LDA run on AgScInAl (No. 47), +1.5% strain along the [010] axis, no transverse cell relaxation finished: density of states within about 0.2 eV of the Fermi level = 0.559 states/eV per atom, mean Fermi velocity = 5.885 10⁵ m/s
GGA-PBEsol run on WFe2Pt (I-4m2) finished: density of states within about 0.2 eV of the Fermi level = 0.806 states/eV per atom, mean Fermi velocity = 3.489 10⁵ m/s, spin polarisation near the Fermi level = -32.32 %, largest spin moment on one atom = 1.962 μB, magnetocrystalline anisotropy (positive for an easy axis) = 0.051 meV/atom, magnetocrystalline anisotropy per volume (positive for an easy axis) = 0.628 MJ/m³